bare Ti(0001), ordered monolayer of the phosphonic acid C10H6F17O3P (R-PO(OH)2 → RPO3H* + ½ H2, R = 1H,1H,2H,2H-perfluorodecyl), 3.37 molecules per nm², 1 per cell by optB88-vdW on rev-vdW-DF2 geometries (remark: not checked against measurements; r2SCAN+rVV10's magnetism here may be an artefact; noisy by about 0.05 eV) → substrate workfunction (WF) before SAM deposition 4.58 eV
clean (110) surface of tungsten, surface W atom (bonded to H and 10 W; level with the adsorbate-free surface's top heavy atom; one of 2 alike) beside the adsorbed product of the step SiH3(NiPr2) → SiH3* + NiPr2*, coverage 0.88 per nm² by RPBE ΔSCF on r2SCAN+rVV10 geometries (remark: its lab check passed, but had no case like this; the product may have lower forms) → W 4f7/2 binding energy (referenced to the Fermi level, calibrated to one measured line) 31.06 eV, W 4f7/2 CLS relative to the substrate component -0.33 eV
vitreous HfSiO4, reaction Si-O + HCl → Si-Cl + H-O of one molecule with one Si-O bond, at one 1.61 Å bond picked for a low transition state, with the attacked Si bonded to 4 O, and the leaving O to 1 Si and 1 Hf at an angle of 109° to the bond by r2SCAN on r2SCAN+rVV10 geometries (remark: the same calculation in r2SCAN+rVV10 missed its lab check on reaction energies; a learned potential made the glass; other bonds change too; the search is unsure in glasses with a metal; the molecule splits at another bond first; the attacked bond doesn't fully break) → energy of reaction from the separated gas molecule and glass, negative when energetically favored 0.30 eV
rutile TiO2 supercell (24 formula units) containing 1 oxygen vacancy and 2 Sc substituting for Ti, lowest arrangement found, stress-free, space group P1, the ideal rutile cell's axes a ≤ b by PBEsol on r2SCAN+rVV10 geometries (remark: this method missed its lab check) → a-axis high-frequency permittivity ε_∞ 6.70, ion-clamped dielectric constant along b 6.70, optical-frequency dielectric constant for E ∥ c 7.93
AlN(10-10) passivated with one NH2 group on every outermost Al and one H atom on every outermost N, band of the Al-N stretch of NH2 bonded to Al (mixed with the rock of NH2 bonded to Al; motion of the slab's own bonds; 5 modes per cell) at the reacting site after the step N-H* + MoO2Cl2 → N-MoO2Cl* + HCl, 0.9 nm² cell by PBEsol (remark: the product may have lower forms) → d_avg of the bonds involved in the stretching mode 1.835 Å
TaCl5 adsorbed on bare Si0.5Ge0.5(100), with buckled dimers (p(2×2)), coverage 0.82 per nm², intact by r2SCAN+rVV10 (remark: partly dissociated, with a bond stretched by over 18%; one random arrangement of the alloy) → deformation energy of the substrate 0.48 eV, energy cost of distorting the adsorbate from its free geometry to its adsorbed geometry 1.84 eV, interaction energy (E_int) of the distorted fragments, adsorbate and surface -4.33 eV, nonlocal dispersion contribution to the adsorption energy -0.45 eV, change in zero-point energy upon adsorption 0.01 eV, maximum adsorbate vibrational wavenumber (harmonic approximation) 420 cm⁻¹
amorphous phase of In-Ga-Zn-O with 2:1:3 cation stoichiometry, Zn atom (neighbours O at 1.89, 1.91 and 1.99 Å; H at 1.81 Å; nearest metal Ga at 2.96 Å; 1.8 Å from the defect) at an O vacancy holding one H (charge +1; as H on metal; the missing O was bonded to 2 In and 2 Zn; nearest metals Zn at 2.0 Å, In at 2.1 Å, In at 2.4 Å, Zn at 2.5 Å and Zn at 3.5 Å) by r2SCAN (remark: not checked against measurements; a learned potential made the glass; without the cell's charged background, about 0.2 eV higher per unit of positive charge; with the core hole its sign may differ) → Zn 1s binding energy shift without final-state effects, relative to the Zn average in the defect-free film 0.83 eV, ΔE_B(Zn 1s, initial state) with respect to the same site in the defect-free cell 0.91 eV
Cu(Me-amd) adsorbed on Al-terminated θ-CuAl2(001) precovered with 16.4 H per nm², 1.46 nm² cell, Me-amd: N,N'-dimethylacetamidinate by RPBE//rev-vdW-DF2 (remark: the same calculation in rev-vdW-DF2 missed its lab check on clean surfaces; the surface itself rearranges; the layer rearranges into a higher form than its reference, and a lower one may exist; an adsorbed state may be short-lived; it may split as it lands; the search may have missed a lower arrangement of the layer; may include a further rebuilding of the surface) → adsorption energy, with more negative values meaning stronger binding -2.58 eV, ΔE_ads relative to the clean surface (positive = weaker adsorption) 0.83 eV
the reaction CH3OH* → CH2OH* + H* on Ir(211) precovered with 1.6 (EtCp) per nm², 1.82 nm² cell by rev-vdW-DF2 (remark: not checked against measurements) → reaction energy with each species adsorbed separately -0.71 eV
RhAl (space group Pm-3m, #221), Na diffusion by exchange with a vacancy, on Rh's site, paired with a vacancy of Rh, rich limits set by the pure elements or spontaneous vacancies, ignoring other compounds by r2SCAN (remark: this method missed its lab check; an upper bound; diffusion in real samples may be far faster) → activation energy of diffusion with equilibrium vacancies, Rh-rich 5.21 eV, activation energy of diffusion with equilibrium vacancies, Al-rich 3.43 eV
Si(110):H (1 H per top Si), etch step (*Si)Si(OH)3 + H2O(g) + H2O(g) → *SiH + H2O(g) + Si(OH)4(g) (H2O breaking the last Si-Si back bond, with a second H2O as the proton's relay; once the site has reacted with 2 H2O), 1.25 nm² cell by HSE06-D3(BJ)//r2SCAN+rVV10 with a ωB97M-V cluster correction (remark: r2SCAN+rVV10 missed its lab check on barriers; a lower path may exist; in some methods the barrier is that of a needless saddle; the relay never takes the proton) → activation energy, E_a, relative to an intermediate 1.34 eV, barrier height relative to the separated reactants 0.35 eV, overall activation energy (maximum energy rise from any state to any later state, desorption included) 1.34 eV
amorphous indium-zinc oxide (5:1 In:Zn), In atom (with a share of the trapped electrons; neighbours O at 2.10, 2.25, 2.25, 2.44 and 2.44 Å; nearest metal In at 2.78 Å; 3.85 Å from the defect) at interstitial H (charge -1; as a hydroxyl; nearest metals In at 2.7 Å, In at 2.7 Å, In at 2.9 Å, In at 3.3 Å and In at 3.3 Å) by r2SCAN (remark: a learned potential made the glass; metals trap two of the electrons, and in HSE06 such forms are almost never as stable as charge +1; includes a lasting rearrangement of the glass) → increase in s-electron count within the atomic sphere relative to the same atom without the defect 0.10
antiferrodistortive SrTiO3, Cu_{Ti}, net spin 2 μB at charge -1 and 1 μB at charge -2 by r2SCAN (remark: depends on the cell's size; may include a distortion of the host itself; such barriers missed their lab check, and real ones can be far lower) → nonradiative electron capture barrier in the Marcus approximation, charge state -1 before capture 0.02 eV, classical barrier to hole trapping by the defect in charge state -2, from configuration-coordinate curves 0.05 eV, nonradiative hole capture barrier in the Marcus approximation, charge state -2 before capture 0.04 eV
baddeleyite (ZrO2), Ru_{Zr}, charge -1, spin 1/2, about C1 symmetry, nucleus: O with 1 Ru at 1.99 Å and 2 Zr at 2.02 to 2.14 Å, 1.99 Å from the atom with the most spin by DD-PBE0 on HSE06 geometries → isotropic hyperfine parameter a for ¹⁷O -0.36 MHz, A_dip(¹⁷O) (A∥ = A_iso + 2A_dip) -6.46 MHz, quadrupolar coupling constant χ of oxygen-17 -3.32 MHz, Voronoi spin population of the atom 0.036 electrons
amorphous indium-zinc oxide (2:1 In:Zn), O atom (bonded to 3 In; 3.64 Å from the defect) at interstitial H (charge +1; as a hydroxyl; nearest metals Zn at 2.4 Å, In at 2.6 Å, In at 2.8 Å, In at 2.9 Å and In at 3.0 Å) by r2SCAN (remark: not checked against measurements; a learned potential made the glass; the structure isn't a minimum in HSE06; without the cell's charged background, about 0.2 eV higher per unit of positive charge; with the core hole its sign may differ) → O 1s binding energy shift without final-state effects, relative to the O average in the defect-free film -0.03 eV, ΔE_B(O 1s, initial state) with respect to the same site in the defect-free cell -0.11 eV
amorphous SiC:H with a hydrogen content of 42 at.% (simulation cell Si40C44H60), reaction Si-C + H2S → Si-SH + H-C of one molecule with one Si-C bond, lowest found in a search over such bonds by r2SCAN on r2SCAN+rVV10 geometries (remark: barely checked against measurements; the glass is a bond-switching model; probably about 0.2 eV too low, to judge by coupled cluster on molecules) → TS energy (relative to the isolated molecule and bare glass) 1.71 eV
an O vacancy near the interface of HfO2 on Ga-terminated GaAs(001), 1.1 Å into the amorphous HfO2 from interface 2, the lower cation-terminated (001) face of GaAs against HfO2, at a site bonded to 1 Ga + 2 Hf by HSE06 (remark: one site in one model; shallow levels aren't counted; includes a wider rearrangement of the stack; the defect moves or rebonds away from this site; a lower structure may be missing) → q (E_VBM ≤ E_F ≤ E_CBM, GaAs) 2 e
P at the Σ19 (331)[1-10] symmetric tilt CSL boundary in fcc Cu, substituting for Cu, 3.59 solute atoms per nm² by r2SCAN → nearest-neighbour P–Cu spacing (minimum) 2.34 Å, closest P-P approach 2.53 Å, P solute Bader net charge -0.47 e, change in grain boundary normal expansion with respect to the clean boundary 0.01 Å
clean NiAl(110) surface, ordered monolayer of the thiol C4H10S (R-SH → RS* + ½ H2, R = butyl), 4.33 molecules per nm², 1 per cell by optB88-vdW on rev-vdW-DF2 geometries (remark: not checked against measurements) → average reaction energy per adsorbate (uncoated surface and gas as reference, negative = favourable) -1.53 eV
RuAl (space group Pm-3m, #221), step kink (step edge ∥ [1-11]) on the (110) surface, unreconstructed, from the vicinal (10 7 -2) surface with kinks 12.0 Å apart and terraces 8.9 Å wide, the sort of kink that has 0.5 more Al atoms than the crystal and its terraces would have, for the Ru atom with 13 neighbours within 3.09 Å by PBEsol → atomic shift from the bulk-truncated position perpendicular to the vicinal plane (positive toward the vacuum) 0.02 Å, mean bond-length relaxation (d − d_bulk)/d_bulk -0.1 %, ε_d − E_F (occupied states only) -2.26 eV
amorphous indium-gallium oxide (2:1 In:Ga), O atom (bonded to 3 In and 1 Ga at 1.94 to 2.34 Å), defect-free, quenched sample 8 by r2SCAN (remark: such values missed their lab check; a learned potential made the glass) → oxygen-17 quadrupolar coupling C_Q -2.51 MHz, η (EFG) 0.24
YF3(010) surface, reaction YI3* → Y vacancy + YI3(g) at a top Y atom (originally bonded to 8 F), 1.66 nm² cell by r2SCAN+rVV10 (remark: not checked against measurements) → energy change on desorption of the etch product 6.21 eV
B substituting for Si near the interface between Si3N4 and Si(001), 0.7 Å into the Si from interface 1 by TASK (remark: one site in one model; shallow levels aren't counted; includes a wider rearrangement of the stack) → thermodynamically stable charge state with the Fermi level at the Si valence band maximum 1 e, equilibrium charge state at E_F = E_C in Si -1 e
(0001) surface of β-Si3N4 with OH and NH coverages of 6.0 and 6.0 nm⁻², C atom (in C2H5Zn; bonded to 3 H and C) of the adsorbed product of the step O-H* + ZnEt2 → O-ZnEt* + C2H6, coverage 0.67 per nm² by r2SCAN+rVV10 (remark: the surface is metastable, as it has a lower form; the product may have lower forms) → d_C-H 1.09 Å, C-C bond distance 1.53 Å, height along the surface normal, measured from the adsorbate-free slab's topmost heavy atom 2.8 Å